Computed values

Task: estimate the WC result for SrZnSn2 (P21/m, no. 11) (remark: without LO-TO splitting).
Answer: highest optical phonon frequency at Γ 214 1/cm